Compound	Case	Theory	Remark	Energy of the segregated solute minus that of the solute at an interstitial site in bulk CuAl<sub>2</sub> [eV]
interstitial nitrogen at the (101)/[010] symmetric tilt boundary in θ-phase CuAl<sub>2</sub>	most stable interstitial site, one solute atom per 0.92 nm²	r2SCAN	not checked against measurements; a lower structure of the clean boundary exists	-0.52